Q: What does DD-PBE0 on HSE06 geometries give for gold at an interstitial site in α-quartz silica (charge +2, spin 1/2, about C2 symmetry, nucleus: Si with 4 O at 1.57 to 1.70 Å, 2.91 Å from the atom with the most spin, mean of 2 alike) (remark: the isotropic part lacks core polarization)?
A: The ²⁹Si a$_{iso}$ is 4.00 MHz and the anisotropic HF interaction constant b for ²⁹Si (defined by A∥ = a + 2b) is 0.36 MHz.

Q: What does HSE06 hybrid DFT give for a missing nitrogen atom neighboring silicon on the nitrogen site in β-silicon nitride (charge +1, spin 1/2, on the N site with 3 Si at a mean 1.73 Å and the N site with 3 Si at a mean 1.74 Å, about C1 symmetry, nucleus: N with 3 Si at 1.71 to 1.73 Å, 1.73 Å from the atom with the most spin)?
A: The isotropic hyperfine parameter A$_{iso}$ of ¹⁴N is 19.5 MHz, the nitrogen-14 anisotropic hyperfine parameter (A∥ − a)/2 is 2.46 MHz, the ¹⁴N nuclear quadrupole coupling constant is -2.14 MHz, the electric field gradient asymmetry parameter is 0.07, the net unpaired spin inside the atomic Voronoi polyhedron is 0.051 electrons and the integrated s spin density inside the atomic PAW sphere is 0.007 electrons.

Q: What does r2SCAN+rVV10 give for a free-standing wurtzite (P6_3mc) GaN(0001) slab with 6 cation layers (pristine surface) (remark: not checked against measurements)?
A: The ECoN in cation layer 1 (numbered from the positive face of the polarization) is 3.0, the ECoN in cation layer 2 (numbered from the positive face of the polarization) is 3.9, the ECoN in cation layer 3 (numbered from the positive face of the polarization) is 4.0, the ECoN in cation layer 4 (numbered from the positive face of the polarization) is 4.0, the ECoN in cation layer 5 (numbered from the positive face of the polarization) is 3.9 and the ECoN in cation layer 6 (numbered from the positive face of the polarization) is 3.7.

Q: What does r2SCAN + Boltzmann transport give for MnP-type NiSi(010) with surface roughness modeled by 0.25 monolayer of host atoms added at random lattice positions (mean of 2 realizations, slab cross-section 114 Å²) (remark: this method missed its lab check on pure metals)?
A: The non-specularity 1 − p of electron scattering (0 if specular) is 0.889, the current-direction-averaged slope of film resistivity versus inverse thickness per surface, thick-film limit is 19.27 μΩ cm nm, the resistivity increase due to surface scattering times film thickness, per surface, for thick films carrying current along [100] is 14.63 μΩ cm nm and the resistivity increase due to surface scattering times film thickness, per surface, for thick films carrying current along [001] is 23.91 μΩ cm nm.

Task: estimate the r2SCAN+rVV10 result for Pca2₁ HfO$_{2}$ with 12.5% Nb on cation sites and 6.25% N on anion sites (stress-free, Hf$_{28}$Nb$_{4}$O$_{60}$N$_{4}$ SQS supercell, one configuration).
Answer: unit-cell volume per cation site 32.90 Å3 and average polar anion displacement relative to the fluorite structure 0.287 Å

Q: What does HSE06 hybrid DFT give for a titanium-for-silicon substitution in 4H-silicon carbide (P6$_{3}$mc, No. 186) (4H polytype, charge -1, spin 1/2, on the quasi-cubic site of Si, about C1 symmetry, nucleus: Si with 4 C at 1.83 to 1.90 Å, 3.08 Å from the atom with the most spin, mean of 2 alike) (remark: not fully relaxed; sensitive to the k-mesh; rough, as it's sensitive to the k-mesh; the isotropic part lacks core polarization)?
A: The eigenvalue of A(²⁹Si) closest to zero is -29.0 MHz, the ²⁹Si A-tensor principal component of second-largest magnitude is -29.5 MHz and the silicon-29 hyperfine interaction along the principal axis of strongest coupling is -32.3 MHz.

Q: What does r2SCAN meta-GGA give for w-GaN:Gd with Gd at 33.3% of cation sites (stress-free, Ga$_{32}$Gd$_{16}$N$_{48}$ SQS supercell, one configuration) (remark: not checked against measurements)?
A: The thickness coupling coefficient kt² is 7.2 %.

Task: estimate the HSE06 hybrid DFT result for interstitial H near the interface of amorphous Al2O3 on amorphous InGa3Zn2O8 (0.6 Å into the amorphous InGa3Zn2O8 from interface 1, bonded to 1 O at charge +1, bonded to 1 Zn at charge -1) (remark: one site in one model; shallow levels aren't counted; its depth differs with its charge).
Answer: stable charge q between the valence and conduction band edges of a-InGa$_{3}$Zn$_{2}$O$_{8}$ 1 e

Q: What does RPBE give for O at the coincidence interface of Cu(111) with Ru(0001) (one solute atom per 0.72 nm², matched at 13:12 surface cells, rotated by 16.1°, Ru strained by -2.7% and -2.7%) (remark: the same calculation in r2SCAN missed its lab check; an idealized interface, with no sites tried inside the Ru; the conductor would break within itself first)?
A: The Rice-Wang change in work of separation per solute atom, solute on the Cu fracture surface (negative if embrittling) is -0.96 eV.

Task: estimate the r2SCAN meta-GGA result for an O atom (bonded to 1 In, 1 Ga and 1 Zn; 3.32 Å from the defect) at interstitial H (charge +1; as a hydroxyl; nearest metals Zn at 2.5 Å, Zn at 2.6 Å, In at 2.8 Å, Zn at 2.8 Å and Zn at 2.9 Å) in a-In–Ga–Zn–O with cation ratio In:Ga:Zn = 1:1:2 (remark: not checked against measurements; a learned potential made the glass; without the cell's charged background, about 0.2 eV higher per unit of positive charge; with the core hole its sign may differ).
Answer: initial-state ΔBE(O 1s) vs. the O mean in the defect-free film -0.11 eV and initial-state contribution to the O 1s binding energy shift, referenced to the same atom with no defect present 0.05 eV

Task: estimate the rev-vdW-DF2 result for SiHF$_{3}$* → SiF$_{3}$* + H* on the Si/Ti-terminated C54-TiSi$_{2}$(131) surface (lattice parameters a < b < c) (remark: not checked against measurements).
Answer: surface reaction energy ΔE, each adsorbate in its own cell -0.20 eV

Q: What does detailed balance with unit sticking on r2SCAN+rVV10//rev-vdW-DF2 give for adsorbed SiHCl$_{3}$ on the Mo–Si-terminated t-MoSi$_{2}$(110) surface (t = tetragonal) (remark: the same calculation in rev-vdW-DF2 missed its lab check on binding energies)?
A: The log10 of the desorption rate constant in s⁻¹ at 200 °C is -2.5, the log10 of the desorption rate constant in s⁻¹ at 300 °C is 0.8 and the log10 of the desorption rate constant in s⁻¹ at 400 °C is 3.1.

Task: estimate the RPBE on r2SCAN+rVV10 geometries result for single Pt atom on suspended single-layer InSe with one V_Se in the top face (remark: not checked against measurements).
Answer: penetration barrier through the sheet from the most stable site 3.08 eV

Task: estimate the r2SCAN on HSE06 geometries result for a chromium-for-hafnium substitution in m-hafnium oxide (charge -2, spin 2, about C1 symmetry, nucleus: O with 3 Hf at 2.06 to 2.15 Å, 2.71 Å from the atom with the most spin) (remark: in a test radical the isotropic part was over 25% off the all-electron value).
Answer: ¹⁷O isotropic hyperfine coupling constant -5.89 MHz and A$_{dip}$(¹⁷O) (A∥ = A$_{iso}$ + 2A_dip) -0.82 MHz

Task: estimate the r2SCAN meta-GGA result for P-doped Si$_{3}$Ge (P-4m2, 3.12% of Ge sites substituted, 3.8×10²⁰ cm⁻³) (non-SOC calculation, ordered alloy host at its undoped r2SCAN lattice constants, periodic neutral impurity array) (remark: not checked against measurements).
Answer: VBM energy of the doped crystal relative to the pristine VBM, after alignment at the host cores -0.027 eV, unfolded spectral weight of the valence band maximum 98 %, projection of the VBM state onto P 0.5 %, doping-induced conduction band edge shift (aligned at the host cores) -0.063 eV, CBM spectral weight 95 % and phosphorus character of the conduction band edge 4.4 %

Task: estimate the r2SCAN meta-GGA result for a Ga atom (bonded to 4 O; to 5 O without the defect; 3.52 Å from the defect) at an O vacancy (charge 0; the missing O was bonded to 2 Ga; nearest metals Ga at 1.3 Å, Ga at 1.6 Å, Ga at 3.0 Å, Ga at 3.5 Å and Ga at 3.7 Å) in amorphous Ga2O3 (remark: such values missed their lab check; a learned potential made the glass; includes a lasting rearrangement of the glass).
Answer: quadrupole interaction constant C_Q of the ⁷¹Ga nucleus 16.1 MHz and quadrupolar asymmetry parameter η$_{Q}$ 0.13

Q: What does transition-state theory on r2SCAN+rVV10 give for MoCl5 adsorbed on a full inhibitor layer of butanethiol (bound by BuSH + OH* → C4H9S* + H2O; 5.6 per nm²), less one molecule per cell, on Cu native-oxide surrogate, Cu$_{2}$O(100) with 5.6 bridging OH per square nanometer (cell footprint 1.43 nm²) (remark: not checked against measurements; with estimated vibrations)?
A: The Arrhenius E$_{a}$ for molecular desorption at 400 °C is 1.68 eV, the log10 of the pre-exponential for desorption of the adsorbed molecule without reaction, in s⁻¹, at 400 °C is 18.1, the log10 of the molecular desorption rate constant in s⁻¹ at 250 °C is 1.9, the log10 of the molecular desorption rate constant in s⁻¹ at 400 °C is 5.6 and the log10 of the molecular desorption rate constant in s⁻¹ at 550 °C is 7.8.

Task: estimate the rev-vdW-DF2 result for gaseous Al2(NHtBu)2Cl4 (from the crystal with space group P21/c, 2 formula units per primitive cell, hypothetical packing copied from the Ga analogue).
Answer: dipole moment μ 0.00 D, lowest vibrational frequency in the harmonic approximation 10 cm^-1, mean Al-Cl bond length 2.124 Å and mean Al-N bond length 1.948 Å

Task: estimate the rev-vdW-DF2 result for Cu(Me-amd) adsorbed on Cu(111) (Me-amd: N,N'-dimethylacetamidinate) (remark: this method missed its lab check).
Answer: binding energy to the surface (negative if bound) -3.00 eV and energy of formation from Cu(s), CH$_{4}$(g), NH$_{3}$(g) and H$_{2}$(g) 4.51 eV

Q: What does r2SCAN+rVV10 give for the reaction N-AlMe(OiPr)* + NH3 → N-Al(NH2)(OiPr)* + CH4 (co-reactant's ligand exchange; following N-H* + AlMe2(OiPr) → N-AlMe(OiPr)* + CH4; the grafted Al is bonded to one N and one NH2 of the surface) on AlN(10-10) surface with every top-layer Al capped by one NH$_{2}$ and every top-layer N capped by one H (cell cross-section 0.93 nm² parallel to the surface) (remark: this method missed its lab check on barriers; a lower path may exist)?
A: The forward reaction barrier from the adsorbed state is 2.15 eV, the ΔE‡ measured from the infinitely separated reactants is 1.73 eV and the reverse reaction barrier relative to the adsorbed product state is 2.31 eV.

Task: estimate the RPBE//rev-vdW-DF2 result for the dissociation of adsorbed CH$_{3}$OH into adsorbed CH$_{3}$O and H on Ni(111) (remark: not checked against measurements).
Answer: surface reaction energy ΔE, each adsorbate in its own cell -0.31 eV

Q: What does HSE06 on r2SCAN geometries give for an O atom (bonded to 3 In and 1 Ga; 3.40 Å from the defect) at an O vacancy holding one H (charge +1; as H on metal; the missing O was bonded to 1 In, 1 Ga and 2 Zn; nearest metals Zn at 1.6 Å, In at 2.2 Å, Zn at 2.6 Å, Ga at 3.1 Å and In at 3.4 Å) in amorphous InGaZnO$_{4}$ quenched at 270 K/ps (remark: such values missed their lab check; a learned potential made the glass; includes a lasting rearrangement of the glass)?
A: The ¹⁷O NMR quadrupolar coupling parameter C_Q is 2.72 MHz.

Q: What does DFT (PBEsol) give for the band of the antisymmetric C-H stretch of CH3 bonded to Si (2 modes per cell) at the reacting site before the step Cl* + SiMe3* → SiMe3Cl (earlier: SiMe3Cl dissociates at its bond to Cl) on pristine Ru(0001) (cell covering 1.0 square nanometres) (remark: such values missed their lab check in r2SCAN+rVV10)?
A: The harmonic band position averaged over modes with intensities as weights is 3034 cm^-1.

Q: What does scalar-relativistic r2SCAN give for a pair of neutral Sr and Ru atoms in vacuum (unrestricted formalism, lowest electronic state obtained)?
A: The total spin squared ⟨S²⟩ at an interatomic distance of 0.3 Å is 0.00, the total spin squared ⟨S²⟩ at an interatomic distance of 0.35 Å is 2.00, the total spin squared ⟨S²⟩ at an interatomic distance of 0.45 Å is 0.82, the total spin squared ⟨S²⟩ at an interatomic distance of 0.5 Å is 0.86, the total spin squared ⟨S²⟩ at an interatomic distance of 0.6 Å is 0.37 and the total spin squared ⟨S²⟩ at an interatomic distance of 0.7 Å is 0.00.

Q: What does PBEsol (partly with r2SCAN force constants) + T-matrix and Boltzmann transport give for a tin-for-arsenic substitution in c-boron arsenide (q = -1, n$_{def}$ = 1 × 10²⁰ cm⁻³, no scattering by free carriers) (remark: the same calculation in r2SCAN missed its lab check on dopants that give free carriers)?
A: The average phonon-defect scattering rate at 1.5 THz due to the mass difference only is 0.099 ns⁻¹, the average phonon-defect scattering rate at 2 THz due to the mass difference only is 0.37 ns⁻¹, the average phonon-defect scattering rate at 3 THz due to the mass difference only is 3.6 ns⁻¹, the average phonon-defect scattering rate at 4 THz due to the mass difference only is 31 ns⁻¹, the average phonon-defect scattering rate at 6 THz due to the mass difference only is 22 ns⁻¹ and the average phonon-defect scattering rate at 8 THz due to the mass difference only is 26 ns⁻¹.

Task: estimate the r2SCAN meta-GGA result for a nitrogen-for-oxygen substitution in zircon (ZrSiO$_{4}$) (lowest-energy structure taken separately for each charge) (remark: not checked against measurements).
Answer: lowest eigenvalue of the elastic dipole tensor in charge state -1, with the Fermi level at the VBM (positive for lattice expansion) 3.3 eV, elastic dipole P$_{mid}$ (intermediate eigenvalue, positive for outward expansion of the crystal), charge -1, E$_{F}$ = VBM 4.3 eV and P$_{max}$(q = -1, E$_{F}$ = E$_{VBM}$), largest eigenvalue of the elastic dipole tensor (positive = expansion) 7.3 eV

Q: What does r2SCAN meta-GGA give for substitutional F at the O site in a-InGaZnO with In:Ga:Zn = 2:2:1 (mean over sites, Fermi level at the conduction band minimum, against ½F$_{2}$ and ½O$_{2}$) (remark: a learned potential made the glass; not checked against measurements; some sites trap no further electrons; some of its traps are shallow in r2SCAN, and may ionise in a larger cell)?
A: The E$_{f}$ (q = -1) is 0.60 eV.

Q: What does HSEsol give for Cd on Al's site in α-Al2O3 (R-3c) (in its lowest form at each charge) (remark: not checked against measurements)?
A: The transition level ε(0/+) measured from the VBM is 0.97 eV, the pressure coefficient of the (+1/0) transition level relative to the valence band maximum is 3 meV/GPa and the rate of change with pressure of E$_{C}$ − E$_{T}$ for the (+1/0) level is 47 meV/GPa.

Q: What does r2SCAN ΔSCF on HSE06 geometries give for an O atom (bonded to 2 Si at 1.62 to 1.73 Å with an angle of 153°; 1.7 Å from the defect's centre; at the Si/SiO2 interface at the channel's upper face) at a Si dangling bond (backed by two Si and one O) (charge -1; 0.2 Å into the Si from the Si/SiO2 interface at the channel's upper face) in a stack of HfO$_{2}$/SiO$_{2}$ (La-doped) on Si(001) (remark: atoms' shifts narrowly missed their lab check; one small model of the interface)?
A: The O 1s BE shift vs. the same atom without the defect is -1.04 eV.

Task: estimate the r2SCAN+rVV10//rev-vdW-DF2 result for a copper dialuminide(101) slab (I4/mcm, No. 140) (outer planes as cut: Al/Cu/Al/Al at depths of 0.0/0.3/0.7/1.9 Å, axes: 6.0 × 6.0 × 4.9 Å) (remark: not checked against measurements; in this method the crystal is unstable against its neighbouring phases).
Answer: surface formation energy 1.42 J m-2

Q: What does PBEsol + a Boltzmann size-effect model give for half-Heusler NiZnSb (grain-boundary-free, perfectly rough surfaces (p = 0), orientationally averaged) (remark: not checked against measurements; its bulk resistivity comes from a calculation that missed its lab check)?
A: The resistivity of a 5 nm wide square wire at 295 K is 26.7 micro-ohm cm, the resistivity of a 10 nm wide square wire at 295 K is 17.1 micro-ohm cm, the resistivity of a 20 nm wide square wire at 295 K is 12.2 micro-ohm cm and the resistivity of a 50 nm wide square wire at 295 K is 9.33 micro-ohm cm.

Task: estimate the r2SCAN-D4/SMD//B3LYP-D4 result for In-P bond breaking by HCl(aq) in InP modeled as an InCl$_{2}$(H$_{2}$O)-PH$_{2}$ cluster (3 additional explicit water molecules, 1 M preassociated etchant, incoming ligand binds to the metal first) (remark: this method missed its lab check; the metal has fewer neighbors than in many solids, so may react far more easily than its film; the metal may hold too few waters; ωB97M-V's barriers on metals are below measured ones).
Answer: Gibbs free energy of activation ΔG‡ at 25 °C for the greatest climb from the reactants or any previously reached minimum 40.5 kJ/mol and base-10 logarithm of the per-bond Eyring rate in s⁻¹ at 25 °C and a pre-associated etchant concentration of 1 mol L⁻¹ 5.7